{"formula": "PSb₃Ti₅", "sg": "P6₃/mcm", "xc": "r²SCAN", "orbital-resolved DOS at EF for Ti 3d (eV⁻¹ per Ti atom)": 1.09, "orbital-resolved DOS at EF for Sb 5s (eV⁻¹ per Sb atom)": 0.011, "orbital-resolved DOS at EF for Sb 5p (eV⁻¹ per Sb atom)": 0.093, "orbital-resolved DOS at EF for P 3p (eV⁻¹ per P atom)": 0.16}
{"formula": "ClF₆NbO₂", "sg": "Pmmn", "xc": "r2SCAN+rVV10", "energy separation between the two highest valence bands [eV]": 0.00}
{"formula": "GeO₆Pt₂", "sg": "C2/m", "xc": "r2SCAN+rVV10", "avg. Bader charge (Pt) [e]": 1.61, "avg. Bader charge (Ge) [e]": 2.42, "avg. Bader charge (O) [e]": -0.94}
{"formula": "Fe₂Hf₃In", "sg": "P4/mmm", "xc": "r²SCAN", "avg. Im ε_inter for λ from 800 to 2500 nm": 25}
{"formula": "Ca₂ScTe₄Y", "sg": "P2/m", "xc": "HSE06", "theoretical band gap [eV]": 0.0}
{"formula": "Ge₄Pd₄Tm₃", "sg": "Immm", "xc": "r²SCAN", "orbital-resolved DOS at EF for Tm 5d (eV⁻¹ per Tm atom)": 0.62, "orbital-resolved DOS at EF for Pd 4d (eV⁻¹ per Pd atom)": 0.41, "orbital-resolved DOS at EF for Ge 4s (eV⁻¹ per Ge atom)": 0.023, "orbital-resolved DOS at EF for Ge 4p (eV⁻¹ per Ge atom)": 0.53}
{"formula": "half-Heusler PtSnZr", "xc": "r2SCAN with spin–orbit coupling", "ΔSO [eV]": 0.59, "energy separation of the spin-split valence bands [meV]": 0.00, "spin-splitting energy ΔE (CB) [meV]": 21, "conduction-band spin-splitting coefficient α [eV Å]": 0.34}
{"formula": "AlMn₂Pd₄Sn", "sg": "R-3m", "xc": "r²SCAN", "incompressibility [GPa]": 145}
{"formula": "Li₃S₈SnY₃", "sg": "R-3m", "xc": "r²SCAN", "energy separation between the two highest valence bands [eV]": 0.03}
{"formula": "Au₂Ba₃Pd₇", "sg": "R-3m", "xc": "r²SCAN", "interband contribution to ε2 at 3 eV": 13, "interband contribution to ε2 at 5 eV": 6.6}
{"formula": "Ca2LaY", "sg": "P4mm", "xc": "r²SCAN", "Re(ε) at 633 nm": -7.7, "optical dielectric constant (imaginary part, 633 nm)": 14}
{"formula": "CsF₅RbSb", "sg": "Cmcm", "xc": "r²SCAN", "mean Bader basin volume V_Bader of Cs [Å^3]": 33.3, "mean Bader basin volume V_Bader of Rb [Å^3]": 26.7, "mean Bader basin volume V_Bader of Sb [Å^3]": 20.7, "mean Bader basin volume V_Bader of F [Å^3]": 16.4}
{"formula": "FeRhSb₂Ti₂", "sg": "R3m", "xc": "r²SCAN", "magnitude of the spin contribution to the iron magnetic moment in the presence of SOC [μ_B]": 1.93}
{"formula": "ordered Ba₀.₅Ca₀.₅Se", "sg": "P4/nmm", "xc": "r2SCAN+rVV10", "electron density-of-states effective mass [mₑ]": 0.68, "effective DOS Nc (T = 300 K) [cm^-3]": 1.4e+19, "energy separation to the next conduction band [eV]": 0.46, "mh [mₑ]": 0.89, "hole density-of-states effective mass [mₑ]": 1.7, "valence-band effective DOS at room temperature [cm^-3]": 5.5e+19}
{"formula": "LiSH·H₂O", "sg": "C2/m", "xc": "r2SCAN+rVV10", "mean Bader basin volume V_Bader of Li [Å^3]": 3.5, "mean Bader basin volume V_Bader of O [Å^3]": 20.4, "mean Bader basin volume V_Bader of H [Å^3]": 3.6, "mean Bader basin volume V_Bader of S [Å^3]": 33.8}
{"formula": "LaIrAl4", "sg": "Cmcm", "xc": "r²SCAN", "incompressibility [GPa]": 90}
{"formula": "Ti4VBi2", "sg": "I4/mcm", "xc": "r²SCAN", "ΔEf [eV per atom]": -0.2}
{"formula": "AgCuSb₂Se₄", "sg": "C2", "xc": "r2SCAN+rVV10", "EFG tensor eigenvalue Vzz for Ag [×10²¹ V/m²]": -7.63, "asymmetry parameter η of the Ag EFG tensor": 0.90, "EFG tensor eigenvalue Vzz for Cu [×10²¹ V/m²]": 3.04, "asymmetry parameter η of the Cu EFG tensor": 0.47, "Cu NQCC (absolute value) [MHz]": 16.2, "position of the highest-frequency peak in the copper NQR spectrum [MHz]": 8.38}
{"formula": "iodine pentachloride", "sg": "Pm", "xc": "r2SCAN+rVV10", "bare intraband plasma frequency ħω_p [eV]": 2.03, "unscreened plasma energy (minimum over polarisation directions) [eV]": 0.12, "lowest plasmon energy [eV]": 5.29, "percentage of solar radiation absorbed by an opaque slab [%]": 75, "daylight transmission at 10 nm thickness [%]": 82, "hyperbolic bandwidth [eV]": 0.54}
{"formula": "MnNa₃Te₆Ti₂", "sg": "C2/m", "xc": "r2SCAN+rVV10", "per-atom electron population of the occupied Mn(3d) states": 5.4, "centre of gravity of the occupied Mn 3d states with respect to the top of the valence band [eV]": -3.54, "per-atom electron population of the occupied Ti(3d) states": 2.7, "centre of gravity of the occupied Ti 3d states with respect to the top of the valence band [eV]": -2.21, "per-atom electron population of the occupied Te(5s) states": 1.8, "centre of gravity of the occupied Te 5s states with respect to the top of the valence band [eV]": -11.19}
{"formula": "Ba2Zn4Ga3Si", "sg": "P-4m2", "xc": "r²SCAN", "hyperbolic bandwidth [eV]": 0.00, "avg. Im ε_inter for λ from 800 to 2500 nm": 30}
{"formula": "S₄ScU", "sg": "C2/m", "xc": "r2SCAN+rVV10 shifted to the HSE06 gap", "theoretical onset energy in excess of the band gap Eg [eV]": 0.42, "direct absorption onset at α = 10 μm⁻¹ [eV]": 2.99, "α_direct at λ = 589 nm [per μm]": 0.055, "η_max of an ideal 0.5 μm thick solar cell (direct transitions only) [%]": 11.2}
{"formula": "AmFr₂O₁₂Te₃", "sg": "R-3m", "xc": "r²SCAN", "minimum Te–O interatomic distance [Å]": 1.88, "minimum Am–O interatomic distance [Å]": 2.19, "minimum Fr–O interatomic distance [Å]": 3.25}
{"formula": "Y4Te3S", "sg": "R-3m", "xc": "r2SCAN+rVV10", "λ_dip (reflectance) [nm]": 480, "reflectivity at the dip wavelength [%]": 16}
{"formula": "Bi₂Pd₅", "sg": "Cccm", "xc": "r²SCAN", "mean atomic volume [Å3/atom]": 18}
{"formula": "MnP₂W", "sg": "P6₃/mmc", "xc": "r²SCAN", "g(EF) [per eV per atom]": 0.43}
{"formula": "ClF₃Sn₂", "sg": "P2₁/m", "xc": "r2SCAN+rVV10", "me* [mₑ]": 0.64}
{"formula": "B₄LaMo", "sg": "Pbam", "xc": "r²SCAN", "electron density-of-states effective mass [mₑ]": 1.6, "effective DOS Nc (T = 300 K) [cm^-3]": 5.1e+19, "energy separation to the next conduction band [eV]": 0.00, "mh [mₑ]": 0.63, "hole density-of-states effective mass [mₑ]": 1.4, "valence-band effective DOS at room temperature [cm^-3]": 4.2e+19}
{"formula": "N₂Zr₃", "sg": "R-3c", "xc": "r²SCAN", "ρλ figure of merit along the worst transport axis [×10⁻¹⁶ Ω m²]": 26.4}
{"formula": "BC₂Ti₄", "sg": "Cmcm", "xc": "r²SCAN", "interband contribution to ε2 at 3 eV": 14, "interband contribution to ε2 at 5 eV": 11}
{"formula": "HfNiRh₂", "sg": "P4/mmm", "xc": "r²SCAN", "relative change in magnetic moment per unit volumetric strain, (dM/M)/(dV/V)": 3.83, "bulk modulus of elasticity [GPa]": 213}
{"formula": "B₂CaRu₂", "sg": "I4/mmm", "xc": "r²SCAN", "CIELAB lightness": 67, "CIE a*": 2, "b* value": 2, "C* (CIELAB color)": 3}